Calculated properties

formula	symmetry	system	method	remark	result	lab value
LiZnBeAlS4	Pc, No. 7	-	r²SCAN	-	splitting between the lowest and next conduction bands at the conduction band minimum 0.57 eV; minimum energy spacing between the highest and second-highest valence bands near the band edge 0.01 eV; hole effective mass in the lightest direction 0.76 mₑ; mh* along the heaviest direction 2.13 mₑ; magnitude of the exchange splitting of the valence band edge 0.00 eV; splitting between the top two valence bands at the VBM 0.07 eV	-
KAgS	P4/nmm, No. 129	-	G0W0@r²SCAN	-	computed G0W0 band gap 2.00 eV	-
SrCa3Se4	P-3m1, No. 164	-	HSE06	-	computed band gap 3.17 eV	-
Sc2NiGe6	C2/m	(221) surface, no spin	r²SCAN+rVV10	-	WF 4.38 eV	-
CrB2	Pbam, No. 55	-	r²SCAN	-	ΔEf -0.15 eV/atom	CrB2 (P6/mmm): formation enthalpy = -130 kJ/mol (298 K)
AlSbO4	P2/c, No. 13	-	r²SCAN	-	theoretical density 5.89 g/cm^3; energy above the lowest-energy combination of other phases 11 meV atom⁻¹; cohesive energy 5.22 eV/atom	-
ScSe (10-10) surface	P6_3/mmc, No. 194	-	RPBE	-	nitrogen adsorption energy calculated with the RPBE functional -1.22 eV	-
Sc2HfPd2Sn	I4_1/amd, No. 141	-	r²SCAN	-	net magnetization 0.00 μB per atom	-
FeIr2Be	Fm-3m, No. 225	-	r²SCAN	-	atomic volume 12.3 A^3/atom	-
LaNiGe2	Cmcm, No. 63	-	r²SCAN	-	atomic volume 19.3 A^3/atom	-
Ag3Hg2Zn2 (107) surface	I4/mmm, No. 139	-	r²SCAN	-	γ_surf 0.62 J/m²	-
PbTe23S11O80(SO4)	P1	-	r²SCAN+rVV10	-	ΔEf -1.26 eV/atom	-
La4Y2O9	C2/m, No. 12	-	r²SCAN	-	theoretical density 6.27 g/cm^3; energy above the lowest-energy combination of other phases 41 meV atom⁻¹; cohesive energy 7.01 eV/atom	-
ZnGeF6	R-3, No. 148	-	r²SCAN+rVV10	-	elastic shear modulus 38 GPa; Young's modulus 88 GPa	-
K6Fe6SnSi17O48	P1, No. 1	neutral O vacancy (VO), O-rich	r²SCAN+U	-	formation energy 2.56 eV	-
ZnFeCr4O8 (110) surface	F-43m, No. 216	-	RPBE	-	oxygen adsorption energy calculated with the RPBE functional 0.72 eV; RPBE Ead(CO) -1.29 eV; ΔE_O* − ΔE_CO* from RPBE 2.01 eV	-
B3ON2F	Pnma, No. 62	-	r²SCAN+D4	-	theoretical density 2.36 g/cm^3; energy above the lowest-energy combination of other phases 36 meV atom⁻¹	-
chalcopyrite ZnSnP2	-	-	r²SCAN	-	computed band gap 1.25 eV	band gap = 1.66 eV (298 K, direct)
Al4Mo2O9	P-3c1	-	HSE06	-	net magnetization 0.00 μB per atom	-
Ba5Ru4O15	R-3m	-	HSE06	-	computed band gap 1.77 eV	-
Ga4Ti7O16	R-3m, No. 166	-	r²SCAN	-	atomic volume 10.9 A^3/atom	-
Mn3Fe3Si2P	P-62m, No. 189	elements: metals	r²SCAN	-	lowest E_f (antisite pair) 0.52 eV	-
Li12Al13O26 (101) surface	P1, No. 1	-	r²SCAN	may be polar	γ_surf 1.35 J/m²	-
Pd6Ge2S (11-21) surface	P-62m, No. 189	-	r²SCAN	on the PdS side of (11−21), next to Pd	DFT-r2SCAN reaction barrier for H2 dissociation from the adsorbed molecular precursor 0.14 eV; r2SCAN transition-state energy for H2 dissociation -0.05 eV; EFS(H2 dissociation, adjacent fragments, r²SCAN) -0.45 eV	-
BaMgSb	P4/nmm, No. 129	-	r²SCAN	-	ΔEf -0.82 eV/atom	-
ErPt	Pnma, No. 62	-	r²SCAN	-	K0 118 GPa	-
PbSi2O5 (001) surface	P2_1/c, No. 14	-	r²SCAN	-	valence band maximum below the vacuum level 5.82 eV	-
NbTeSe	P-3m1	-	r²SCAN+rVV10	the magnetic order is undecided	net magnetization 0.30 μB per atom	-
RbMgWN3 (201) surface	Cmcm, No. 63	-	r²SCAN+rVV10	-	γ_surf 1.05 J/m²	-
Cs2CaZrO4	P2/c, No. 13	-	r²SCAN+rVV10	-	ΔEf -2.79 eV/atom	-
K2SnCl3F	Cc, No. 9	-	r²SCAN	-	computed smallest valence-to-conduction band separation at the same k-point 4.18 eV; computed band gap with SOC 4.04 eV	-
Ac3SbAsN	Pnma	-	HSE06	-	computed smallest valence-to-conduction band separation at the same k-point 0.69 eV; computed band gap with SOC 0.59 eV	-